polar orthorhombic ZrO2 (space group 29) with cation-site Co at 9.38% and compensating O vacancies on 4.69% of the O sublattice (stress-free, one Zr29Co3O61 SQS, monodomain, 1 = long axis, 3 = polarization direction with fluorite as the nonpolar reference) was studied in DFT (r2SCAN) (remark: not checked against measurements), where its C11 equals 313 GPa, its C22 equals 347 GPa, its C33 equals 352 GPa, its C23 equals 134 GPa, its C13 equals 112 GPa and its C12 equals 133 GPa.